DFT results

With r2SCAN, we obtain for HfZrTiZn (P4mm) a lightness in the CIE L*a*b* color space of 79, a CIE 1976 a* coordinate of 5, a CIE b* of 10 and a CIELAB chroma of 11.
Calculations on Sr2Zn4InGe3 (P-4m2, #115) with r2SCAN yield a lightness in the CIE L*a*b* color space of 75, a CIE 1976 a* coordinate of 2, a CIE b* of -6 and a CIELAB chroma of 6.
With r2SCAN, we obtain for Y3Ag (P4/mmm, #123) a lightness in the CIE L*a*b* color space of 76, a CIE 1976 a* coordinate of 5, a CIE b* of 4 and a CIELAB chroma of 6.
With r2SCAN, we obtain for Zr2B3 (Cmcm) a lightness in the CIE L*a*b* color space of 75, a CIE 1976 a* coordinate of 0.00, a CIE b* of 1 and a CIELAB chroma of 1.
Calculations on CaAu3Sb2 (Immm, #71) with r2SCAN yield a lightness in the CIE L*a*b* color space of 84, a CIE 1976 a* coordinate of -2, a CIE b* of 7 and a CIELAB chroma of 8.
With r2SCAN, we obtain for Y2ScPd (P4/mmm, #123) a lightness in the CIE L*a*b* color space of 77, a CIE 1976 a* coordinate of 2, a CIE b* of 8 and a CIELAB chroma of 8.
Calculations on Mg2IrCu (P4/mmm, #123) with r2SCAN yield a lightness in the CIE L*a*b* color space of 83, a CIE 1976 a* coordinate of 3, a CIE b* of 8 and a CIELAB chroma of 8.
Calculations on fluorite-type AmO2 with r2SCAN yield a lightness in the CIE L*a*b* color space of 32, a CIE 1976 a* coordinate of 13, a CIE b* of -12 and a CIELAB chroma of 18.
With r2SCAN, we obtain for Cu7GaAl4 (P-1, #2) a lightness in the CIE L*a*b* color space of 83, a CIE 1976 a* coordinate of -1, a CIE b* of -3 and a CIELAB chroma of 3.
With r2SCAN+rVV10, we obtain for Y4C2Te (R-3m, #166) a lightness in the CIE L*a*b* color space of 65, a CIE 1976 a* coordinate of 2, a CIE b* of 0.00 and a CIELAB chroma of 2.
With r2SCAN+U, we obtain for Cu3GeO4 (I-42m, #121) a lightness in the CIE L*a*b* color space of 37, a CIE 1976 a* coordinate of -6, a CIE b* of -1 and a CIELAB chroma of 6.
With r2SCAN, we obtain for Ta2Ni3Si (R-3m) a lightness in the CIE L*a*b* color space of 77, a CIE 1976 a* coordinate of 2, a CIE b* of 1 and a CIELAB chroma of 3.
With r2SCAN, we obtain for Ca3GaAlSn2 (Imm2) a lightness in the CIE L*a*b* color space of 74, a CIE 1976 a* coordinate of 0.00, a CIE b* of -1 and a CIELAB chroma of 1.
With r2SCAN, we obtain for Sc6P2N (P2_1/c, #14) a lightness in the CIE L*a*b* color space of 67, a CIE 1976 a* coordinate of 1, a CIE b* of 8 and a CIELAB chroma of 8.
With r2SCAN, we obtain for ScHfRhZn (P4mm, #99) a lightness in the CIE L*a*b* color space of 77, a CIE 1976 a* coordinate of 1, a CIE b* of 5 and a CIELAB chroma of 5.
Calculations on TiCoPtIn (F-43m, #216) with r2SCAN yield a lightness in the CIE L*a*b* color space of 77, a CIE 1976 a* coordinate of 2, a CIE b* of 1 and a CIELAB chroma of 3.